Calculated properties

Task: estimate the LAK on r2SCAN geometries result for an O atom (bonded to 2 Ga and 1 Zn; 2.82 Å from the defect) at an O vacancy (charge +2; the missing O was bonded to 2 Ga and 1 Zn; nearest metals Zn at 1.7 Å, Ga at 2.2 Å, Ga at 2.6 Å, Ga at 3.1 Å and Zn at 3.1 Å) in Ga-Zn-O in the amorphous phase (Ga:Zn at. ratio 2:1) (remark: such values missed their lab check; a learned potential made the glass; includes a lasting rearrangement of the glass).
Answer: ¹⁷O quadrupolar coupling constant C_Q 5.59 MHz

Q: What does LAK on r2SCAN geometries give for an O atom (bonded to 2 In and 2 Zn at 1.92 to 2.40 Å) in In-Zn-O in the amorphous phase (In:Zn at. ratio 1:2) (melt-quench model no. 7, without defects) (remark: such values missed their lab check; a learned potential made the glass; the sign means little, as η is near 1)?
A: The ¹⁷O quadrupolar coupling constant C_Q is 2.67 MHz.

Task: estimate the HSE06 on r2SCAN geometries result for an O atom (bonded to 1 In, 1 Ga and 2 Zn; 3.38 Å from the defect) at an O vacancy (charge +2; the missing O was bonded to 2 In and 1 Zn; nearest metals In at 2.3 Å, Zn at 2.6 Å, Zn at 2.8 Å, In at 2.9 Å and Zn at 3.2 Å) in amorphous indium gallium zinc oxide with an atomic ratio of In:Ga:Zn = 2:1:2 (remark: such values missed their lab check; a learned potential made the glass).
Answer: ¹⁷O quadrupolar coupling constant C_Q 2.30 MHz

Q: What does LAK on r2SCAN geometries give for an O atom (bonded to 4 In; 2.73 Å from the defect) at an O vacancy holding two H (charge +2; as one H on metal and a hydroxyl; the missing O was bonded to 4 In; nearest metals In at 2.1 Å, In at 2.2 Å, In at 2.5 Å, In at 2.6 Å and Ga at 3.6 Å) in In-Ga-O in the amorphous phase (In:Ga at. ratio 2:1) (remark: such values missed their lab check; a learned potential made the glass)?
A: The ¹⁷O quadrupolar coupling constant C_Q is -2.65 MHz.